Calculated properties

HSE gives SrSiS₃ (space group P2₁/c) a theoretical smallest valence-to-conduction band separation at the same k-point of 4.30 eV and a theoretical electronic band gap Eg with SOC included of 4.16 eV. HSE gives Cs₃InS₃ (space group C2/m) a theoretical smallest valence-to-conduction band separation at the same k-point of 3.49 eV and a theoretical electronic band gap Eg with SOC included of 3.49 eV. r2SCAN+U+rVV10 gives CuRhF₅ (space group C2/c) a theoretical smallest valence-to-conduction band separation at the same k-point of 1.11 eV. HSE gives BaPr2PdO5 (space group P4/mbm) (remark: 4f levels left out) a theoretical smallest valence-to-conduction band separation at the same k-point of 4.21 eV. HSE gives Sr₄HfO₆ (space group R3̄c) a theoretical smallest valence-to-conduction band separation at the same k-point of 5.37 eV, a theoretical electronic band gap Eg with SOC included of 5.31 eV and a theoretical minimum direct band gap with spin-orbit coupling of 5.31 eV. r2SCAN+U+rVV10 predicts that Cs₂MnCl₄F₂ (space group I4/mmm) has a theoretical smallest valence-to-conduction band separation at the same k-point of 1.25 eV. HSE gives Ni₂CoNpO₈ (space group Cmmm) a theoretical smallest valence-to-conduction band separation at the same k-point of 1.21 eV. HSE gives Tl₃MnSb₂S₆ (space group P1̄) a theoretical smallest valence-to-conduction band separation at the same k-point of 0.74 eV and a theoretical electronic band gap Eg with SOC included of 0.52 eV.